At the DFT (r2SCAN) level, F on N's site near the interface of Al2O3 on GaN(0001) (4.7 Å into the GaN from interface 1, the Ga face, (0001), of GaN against Al2O3) (remark: one site in one model; a metastable level in HSE06; the same calculation in HSE06 missed its lab check) shows a transition level above valence band of GaN (+2/+1) of 2.16 eV and a transition level above valence band of GaN (+1/0) of 1.84 eV.
At the hybrid DFT (HSE06) level, a missing nitrogen atom with 2 added fluorine atoms near the interface of Si3N4 with the polar faces of GaN (1.4 Å from the Si3N4/Ga-face GaN(0001) interface (interface 1), on the GaN side) (remark: one site in one model; one charge is only metastable; the defect moves or rebonds away from this site; this method missed its lab check) shows a transition level above valence band of GaN (+1/0) of 3.35 eV.
At the HISS level, interstitial O in the near-interface region of the Al2SiO5/GaN(0001) system (d = 1.3 Å into a-Al2SiO5 from interface 2 (GaN N face (000-1) / Al2SiO5), 2×Al + 1×Si in the +2 state, 3×Al in the -2 state) (remark: one site in one model; a metastable level in HSE06; the defect moves or rebonds away from this site; its depth differs with its charge; the same calculation in HSE06 missed its lab check) shows a transition level above valence band of GaN (0/-1) of 3.25 eV.
At the DFT (r2SCAN) level, an N dangling bond (backed by three Ga) with added F near the interface of SiO2 on the polar faces of GaN (1.1 Å into the GaN from interface 2, the N face, (000-1), of GaN against SiO2) (remark: one site in one model; one charge is only metastable; a lower structure may be missing; a nearby site is lower; a lower state of another sort isn't counted; the carrier is trapped on other atoms nearby; the same calculation in HSE06 missed its lab check) shows a transition level above valence band of GaN (+1/0) of -0.14 eV.